Simulation summary

[mBJ] Ga1 In5 P6 (space group Pm), lattice parameters set to In5GaAs6 values: theoretical band gap = 0.78 eV
[MEAM (force field)] Co1 Cu1 (space group Pmm2), (001) plane strained biaxially by -1.5%: energy difference ΔE with respect to the unstrained lattice = 4.217 meV per atom, mean in-plane normal stress in the tension-positive convention = -4.117 GPa